Calculated properties

According to ωB97M-V//ωB97X-D3(BJ), the gas-phase fragmentation reaction [Mo(OH)2]⁺ → [OH]⁺ + Mo(OH) (remark: not checked against measurements) has a dissociation energy at 0 K of 10.18 eV.

At the HSE06-D3(BJ)//r²SCAN+rVV10 with a ωB97M-V cluster correction level, the reaction H2Se(g) → SeH* + H* (dissociative adsorption) at the two atoms of one dimer (bare Si and bare Si) on otherwise hydrogen-covered silicon (001)-(2×1) surface (cell cross-section 2.36 nm² parallel to the surface) (remark: not checked against measurements) shows an adsorption energy before reaction (negative if bound) of -0.85 eV and a reaction energy (from the separated reactants to the product) of -2.96 eV.